DFT results

- α-quartz SiO2 (P3221), As on Si's site next to P on Si's site, charge -1, spin 1/2, about C1 symmetry: PBEsol on HSE06 geometries (remark: this charge is never the stable one) net spin on all the As atoms 0.65 electrons, net spin on all the O atoms 0.32 electrons, net spin on all the P atoms 0.01 electrons, net spin on all the Si atoms 0.03 electrons
- cubic gallium arsenide, Ga vacancy complexed with an interstitial H atom, charge q = 0, electron spin 1, symmetry ≈ Cs: DD-PBE0 on HSE06 geometries (remark: the ground state is unsure) net spin on all the As atoms 1.66 electrons, net spin on all the Ga atoms 0.30 electrons, net spin on all the H atoms 0.03 electrons